{"formula": "O_i in low-density a-InGaZnO4 (ρ = 5.53 g/cm³)", "case": "at a site where it rests at charge 0 as a peroxide ion, with O bonded to Zn at 2.00 Å, Ga at 2.05 Å, In at 2.38 Å, and O bonded to Zn at 1.97 Å, Zn at 2.11 Å, Fermi level at the conduction band minimum, against ½O2", "xc": "DFT-r2SCAN", "remark": "a learned potential made the glass; not checked against measurements, and a related check on crystals missed; one site in one model", "energy of formation for charge state 0 [eV]": 0.87}